Computed values

According to rev-vdW-DF2, the band of the antisymmetric C-H stretch of CH3 bonded to N (the lower in wavenumber of 2 such; 3 modes per cell) at the reacting site after the step O-Hf(C5H5)(NMe2)2* → O-HfH(C5H5)(NMe2)* + MeN=CH2 (earlier: HfCp(NMe2)3 binds at O-H and loses NMe2 as HNMe2) on α-cristobalite SiO2(101) with 4.9 single silanols per nm² (1.6 nm² cell) (remark: the product may have lower forms) has a mean length of the stretching bonds of 1.107 Å.